formula; symmetry; system; functional; remark; calculated band gap [eV]
In0.633Bi0.367N; P63mc; random alloy; HSE06; The cell didn't keep the structure that is given, since its atoms moved up to 1.6 Å from their sites, so its values are those of a distorted form; 1.53
Ge0.938Zn0.062Se; Pnma; random alloy; HSE06; -; 1.52
(Al0.9375Lu0.0625)2O3; R-3c, #167; statistically disordered mixed crystal; HSE06; -; 7.56
hexagonal EuBr2F; P63/mmc, #194; -; r2SCAN+rVV10; -; 0.00
triclinic MnV2TeO7; P-1, #2; -; r2SCAN+U; -; 1.38
Nb0.5Ta0.5S2; P63/mmc; random alloy; HSE06; -; 0.50
La3Ir0.25Ta0.75O7; Cmcm, #63; statistically disordered mixed crystal; HSE06; -; 1.86
Cu2ZnSi0.625Ge0.375S4; Pmn21, #31; statistically disordered mixed crystal; HSE06; -; 2.19
Sr3Si0.125Ge0.875O; Pnma, #62; statistically disordered mixed crystal; HSE06; -; 0.71
CuV4O11; Cm; -; r2SCAN; -; 1.05
Cu0.5Ag0.5InTe2; I-42d, #122; statistically disordered mixed crystal; HSE06; -; 1.00
Mo0.744W0.256S2; R3m; random alloy; HSE06; -; 1.46